DFT results

With transition-state theory on HSE06-D3(BJ)//r2SCAN+rVV10, we obtain for the reaction OH* + imidazole → N2C3H3* + H2O on methylated a-SiO2 representing SiOCH, with surface densities of 2.8 nm⁻² for Si-CH3 and 1.4 nm⁻² for OH (1.45 nm² cell, gas at 10 Pa) (remark: not checked against measurements; one patch of a glass that a learned potential made; the slab may have a lower form) a Arrhenius activation energy of desorption of the gaseous product (250 °C) of 0.39 eV and a log10 of the rate constant of desorption of the gaseous product in s⁻¹ (250 °C) of 11.3.